First-principles data

compound	symmetry	method	result
ordered AlP0.5As0.5	Cm	GFN1-xTB (tight binding)	bulk modulus 69 GPa
AlB5P6	Cm	GGA-PBE	density 2.816 g/cm³; mean distance to the nearest neighbour 2.001 Å; lattice constant a 5.777 Å; lattice constant b 10.02 Å; lattice constant c 5.768 Å; β of the conventional cell 109.5 °